Computed values

compound & symmetry & system & functional & remark & surface energy γ [J/m2] \\
\hline
Ag2GeTe3 & Imm2 & (010) surface, 13.1 Å film & r²SCAN & - & 0.21 \\
HfNb2Si2 & P4/mbm & (100) surface, 6.8 Å film & GGA-PBEsol & - & 2.85 \\
Y5Au4Al & P4/mmm & (110) surface, 7.5 Å film & GAM & doubtful: it includes the strain energy of another functional's geometry & 1.12 \\
Al2PAs & Pmn21, #31 & (100)-oriented surface, 9.8 Å film & MS1 & doubtful: it includes the strain energy of another functional's geometry & 0.84 \\
RbKMnF6 & F-43m, #216 & (110)-oriented surface, 8.8 Å film & vdW-DF-C09 & doubtful: it includes the strain energy of another functional's geometry & 0.34 \\
SrRuOsO6 & P312, #149 & (11-20)-oriented surface, 7.9 Å film & r²SCAN & doubtful: it includes the strain energy of another functional's geometry & 0.90 \\
NiAl4 & I4/mmm, #139 & (110)-oriented surface, 3.9 Å film & EAM (force field) & - & 1.28 \\
V4MoMn5 & P4/mmm, #123 & (110)-oriented surface, 8.1 Å film & HSE & doubtful: it includes the strain energy of another functional's geometry & 3.63 \\
SrLaAgSe3 & P21/m, #11 & (100)-oriented surface, 15.3 Å film & HSE & - & 0.68 \\
MgCoO3 & R-3, #148 & (0001)-oriented surface, 18.0 Å film & optPBE-vdW & doubtful: it includes the strain energy of another functional's geometry & 1.18 \\
MgHgSe2 & Cm, #8 & (010)-oriented surface, 8.6 Å film & GGA-PBEsol & - & 0.32 \\
Mg5Se4Te & I-4m2, #119 & (100)-oriented surface, 4.3 Å film & rVV10 & - & 0.48 \\
WCo3 & I4/mmm, #139 & (100)-oriented surface, 3.6 Å film & MACE-MPA-0 (machine-learned potential) & - & 2.71 \\
CsCo2S2 & I4/mmm, #139 & (101)-oriented surface, 3.6 Å film & GGA-PBEsol & - & 0.66 \\
La6In2Al & P-62m, #189 & (10-10)-oriented surface, 14.6 Å film & HSE12s & doubtful: it includes the strain energy of another functional's geometry & 0.84 \\
Cd3S2Te & Imm2, #44 & (010)-oriented surface, 12.8 Å film & HSE & - & 0.40 \\